{"compound": "Tl₂Mg₂Te₃", "space_group": "P3̄m1, #164", "method": "r2SCAN+rVV10", "magnetic moment [μB/atom]": 0.00}
{"compound": "Ba₂CrO₄", "space_group": "Pnma, #62", "method": "r2SCAN+U", "magnetic moment [μB/atom]": 0.00}
{"compound": "YWN₃", "space_group": "Ima2, #46", "method": "r2SCAN", "magnetic moment [μB/atom]": 0.00}
{"compound": "W₂As₃", "space_group": "C2/m, #12", "method": "r2SCAN", "magnetic moment [μB/atom]": 0.00}
{"compound": "CsBi₂F₇", "space_group": "Cmmm, #65", "method": "r2SCAN", "magnetic moment [μB/atom]": 0.00}
{"compound": "Ni₃Ga₂Al", "space_group": "Cmcm, #63", "method": "r2SCAN", "magnetic moment [μB/atom]": 0.00}
{"compound": "Cu₃SnS₄", "space_group": "P4̄3m, #215", "method": "r2SCAN", "magnetic moment [μB/atom]": 0.00}
{"compound": "HfSn₂O₄", "space_group": "P4₂/mbc, #135", "method": "r2SCAN", "magnetic moment [μB/atom]": 0.00}
{"compound": "LaRuGe", "space_group": "P4/nmm, #129", "method": "r2SCAN", "magnetic moment [μB/atom]": 0.00}
{"compound": "NbPSe", "space_group": "Immm", "method": "r2SCAN", "magnetic moment [μB/atom]": 0.00}
{"compound": "Sr₃Ca₃IrPt₂", "space_group": "P6̄, #174", "method": "r2SCAN", "magnetic moment [μB/atom]": 0.00}
{"compound": "ordered CuAlSe₀.₅S₁.₅", "space_group": "Cmm2, #35", "method": "HSE06+D3", "magnetic moment [μB/atom]": 0.00}
{"compound": "Tl₂MgO₂Cl₄", "space_group": "C2/m, #12", "method": "r2SCAN+rVV10", "magnetic moment [μB/atom]": 0.00}
{"compound": "ordered Mg₀.₂₅Cd₀.₇₅Cl₂", "space_group": "R3̄m, #166", "method": "r2SCAN", "magnetic moment [μB/atom]": 0.00}
{"compound": "KBi₂CuS₄", "space_group": "P2/m, #10", "method": "r2SCAN", "magnetic moment [μB/atom]": 0.00}
{"compound": "tetragonal CuI", "method": "HSE06+D3", "magnetic moment [μB/atom]": 0.00}
{"compound": "Li3MgAlTe4", "space_group": "Pnma", "method": "r2SCAN", "magnetic moment [μB/atom]": 0.00}
{"compound": "Ca₂CdF₆", "space_group": "Immm, #71", "method": "r2SCAN", "magnetic moment [μB/atom]": 0.00}
{"compound": "TaVO₅", "space_group": "C2/c, #15", "method": "r2SCAN+rVV10", "magnetic moment [μB/atom]": 0.00}
{"compound": "Y₅H₇Se₄", "space_group": "R3m, #160", "method": "r2SCAN+rVV10", "magnetic moment [μB/atom]": 0.00}
{"compound": "Th₂CN", "space_group": "R3̄m, #166", "method": "r2SCAN", "magnetic moment [μB/atom]": 0.00}
{"compound": "Y2Zr3C4", "space_group": "R-3m", "method": "r2SCAN", "magnetic moment [μB/atom]": 0.00}
{"compound": "zinc-blende CuCl", "space_group": "F4̄3m, #216", "method": "r2SCAN+rVV10", "magnetic moment [μB/atom]": 0.00}
{"compound": "BaNiAs", "space_group": "P6₃/mmc, #194", "method": "PBE", "magnetic moment [μB/atom]": 0.00}